Cu1 Si1 Sr1 (P6_3/mmc, hexagonal) by r2SCAN -> total magnetic moment per atom 0.0 μB/atom
Ac1 Ge1 Tl1 (P3m1, trigonal) by the learned potential PET-MAD, at its own relaxed structure and not DFT's -> equilibrium volume predicted by a machine-learned interatomic potential 30.03 Å3/atom, formation energy ΔE_f with structures relaxed and evaluated by a machine-learned interatomic potential -0.495 eV atom⁻¹, formation energy with respect to competing phases, with relaxations and energies from the same ML interatomic potential 72 meV/atom
F6 Sr2 Zn1 (C2/c, monoclinic) by r2SCAN -> calculated density 4.20 g/cc, energy above the convex hull of competing phases 64 meV/atom, cohesive energy 4.77 eV atom⁻¹
Cu2SnO3 (C2/m) by r2SCAN -> E_f -1.1 eV atom⁻¹
PoO2 (polonium dioxide) (Fm-3m, cubic), (311) slab by r2SCAN+rVV10 -> specific surface energy 0.8 J/m^2
InCl (Fm-3m) by r2SCAN+rVV10 -> calculated density 3.96 g/cc, cohesive energy 2.89 eV atom⁻¹ [lab value: InCl (P213): cohesive energy = 2.95 eV per atom; InCl (phase not stated): density = 4.19 g/cm³ (cubic)]
Cd1 I1 (C2/m, monoclinic) by r2SCAN+D4 -> E_f -0.5 eV atom⁻¹
Y2NiCu (Pm-3m) by r2SCAN -> E_f -0.3 eV atom⁻¹
C2 Cd1 Mg2 Ti3 (P3m1, trigonal) by r2SCAN -> cell volume per atom 15 Å3/atom
Fe4 Ru1 Si5 (P4/mmm, tetragonal) by r2SCAN -> calculated density 7.25 g/cc, cohesive energy 5.14 eV atom⁻¹, D(E_F) 0.16 per eV per atom
As1 Ca1 Cs1 (P4/nmm, tetragonal) by r2SCAN+rVV10 -> calculated density 3.78 g/cc, energy above the convex hull of competing phases -107 meV/atom, cohesive energy 3.10 eV atom⁻¹
Bi1 Cd2 Ga1 O6 (R3, rhombohedral) by r2SCAN -> cell volume per atom 12 Å3/atom
GdHBr (R-3m) by r2SCAN+rVV10 -> energy cost of exfoliation per unit area (ΔE_exf) 14.4 meV/Å^2
K2 Te2 Zn1 (Ibam, orthorhombic) by r2SCAN+rVV10 -> cell volume per atom 35 Å3/atom
Li2 Pd1 Sb1 (F-43m, cubic) by r2SCAN+rVV10 -> calculated density 6.38 g/cc, energy above the convex hull of competing phases -14 meV/atom, cohesive energy 3.30 eV atom⁻¹, D(E_F) 0.31 per eV per atom
Si: silicon with 1 B and 1 F added, and 3 Si removed, in charge state −1, structure 706c2c by PBEsol -> energy referenced to the starting point -0.28 eV